optB86b-vdW on r²SCAN geometries predicts that Ru migration by the interstitial mechanism in Hf [P63/mmc] (remark: not checked against measurements; a lower path may be missing; activation energies built on it missed their lab check) has a migration barrier (along [001]) of 0.27 eV and a migration barrier (in all three dimensions) of 0.27 eV. r2SCAN gives the C interstitial at SiO2/4H-SiC interfaces on the two polar faces (2.4 Å into the 4H-SiC from interface 2, the C face, (000-1), of 4H-SiC against SiO2, bonded to 2 C at charge +2, bonded to 2 C + 2 Si at charge -2) (remark: one site in one model; the same calculation in HSE06 missed its lab check) an effective correlation energy U (charge +1) of 0.30 eV, an effective correlation energy U (charge 0) of 1.32 eV and an effective correlation energy U (charge -1) of 0.50 eV. ωB97M-V//ωB97X-D3(BJ) gives an intermediate of the gas-phase oxidative addition Ru(chd)(CO)2 + H2 → RuH2(chd)(CO)2 (singlet, with both the old and the new bonds; chd: 1,3-cyclohexadiene) (remark: not checked against measurements) an enthalpy at 298 K relative to the separated reactants of -75.7 kJ/mol. harmonic transition-state theory on r²SCAN+rVV10//rev-vdW-DF2 gives the reaction Mo(C6H6)2* + O* → Mo(C6H6)* + cyclo[CH(O)CHCHCHCHCH]* on Mo(110) precovered with 9.1 O per nm² (1.75 nm² cell) (remark: the same calculation in rev-vdW-DF2 missed its lab check on clean surfaces' barriers; the barrier may be far too high, as the path may not begin at the reactant's lowest pose; a lower path, on which other bonds change too, may exist; DFT didn't follow the whole path; may be too fast, as any rise to the separated fragments isn't counted) a log10 of the forward rate constant in s⁻¹ (200 °C, per site at unit coverages) of -5.4, a log10 of the forward rate constant in s⁻¹ (300 °C, per site at unit coverages) of -2.3 and a log10 of the forward rate constant in s⁻¹ (400 °C, per site at unit coverages) of 0.0. ωB97M-V//ωB97X-D3(BJ) gives the gas-phase dissociation ZnEt(tBu)⁻ → Zn(tBu) + C2H5⁻ (remark: not checked against measurements; the ion is at best metastable) a dissociation energy at 0 K of 2.59 eV. LDA on r²SCAN+rVV10 geometries gives an MFM capacitor at 0 V (ferroelectric: tetragonal P4mm BaTiO3 (001), both electrodes: Al (001)) (16 cation planes thick, ending in TiO2 below and BaO above, fcc Al strained to fit the film, abrupt single-domain model, polarized toward the top interface, polarity named as it started) (remark: not checked against measurements; the film lost most of its polarization as it relaxed; an electrode reconstructed; carriers spilled into the film in r2SCAN+rVV10, so barriers and fields reflect a pinned band edge, not the interface; rough, as the potential in the film isn't linear) an out-of-plane electric field in the film (negative if it opposes the polarization) of -1.3 MV/cm. r²SCAN+rVV10 predicts that the reaction O-[C4H12NSi]* + AlMe3 → O-AlMe2* + [C4H12NSi]Me (AlMe3 = trimethylaluminium) at a full inhibitor layer of bis(dimethylamino)dimethylsilane (bound by SiMe2(NMe2)2 + H* → SiC4H12N* + C2H7N; 2.1 per nm²), less one molecule per cell, on a-SiO2 (4.1 OH/nm²) (supercell area of 1.45 nm²) (remark: one patch of a glass that a learned potential made; the reference layer relaxed to a lower form; the slab has a lower form) has a Bader charge of the reacting O atom at the transition state of -1.71 e, a Bader charge of the reacting Si atom at the transition state of 2.98 e, a Bader charge of the reacting Al atom at the transition state of 2.43 e and a Bader charge of the reacting C atom at the transition state of -0.79 e. DD-PBE0 gives interstitial H in amorphous In-Ga-Zn oxide (In:Ga:Zn = 2:3:1) (mean over samples) (remark: a learned potential made the glass; not checked against measurements; some of its traps are shallow in r2SCAN, and may ionise in a larger cell) a transition level below conduction band (+1/-1, between each charge's most stable site) of -0.12 eV. transition-state theory on r²SCAN+rVV10 predicts that the reaction Ta(NMe2)5 → Ta(NMe2)4* + NMe2* (Ta(NMe2)5 = pentakis(dimethylamido)tantalum) at a full inhibitor layer of (dimethylamino)trimethylsilane (bound by SiMe3(NMe2) → SiC5H14N* + ½ H2; 1.9 per nm²), less one molecule per cell, on clean Ru(0001) surface (cell footprint 1.57 nm², gas pressure set to 10 Pa) (remark: not checked against measurements; an unconfirmed saddle; with estimated vibrations) has a log10 of the prefactor of the reaction from the adsorbed state in s⁻¹ (250 °C) of 9.0 and a log10 of the rate constant of the reaction from the adsorbed state in s⁻¹ (250 °C) of 3.9. RPBE//rev-vdW-DF2 gives Ta(N(CH3)2)4* dissociation to Ta(N(CH3)2)3* + N(CH3)2* on the Al termination of Al3Ta(110) (remark: this method puts whole depositions too far uphill) a reaction energy (each species adsorbed separately) of -1.36 eV. DD-PBE0 on HSE06 geometries predicts that a vacancy of Si in ZrSiO4 [I41/amd] (charge -3, spin 1/2, about Cs symmetry, nucleus: Zr with 8 O at 2.06 to 2.27 Å, 2.06 Å from the atom with the most spin) (remark: this charge is never the stable one; the isotropic part is numerically unsure by about 3 MHz; the isotropic part lacks core polarization) has an isotropic ⁹¹Zr hyperfine coupling a of 2.90 MHz. r²SCAN+rVV10 predicts that one N2 molecule in carbon-doped oxide (SiCOH) with two CH3 for every three Si (amorphous Si27C18O45H54 model) (remark: not checked against measurements; the glass is a bond-switching model) has a solution energy at the lowest site (from the free gas, negative if bound, median over 5 cells) of -0.24 eV and a solution energy at the lowest site with zero-point energy (from the free gas, negative if bound, median over 5 cells) of -0.21 eV.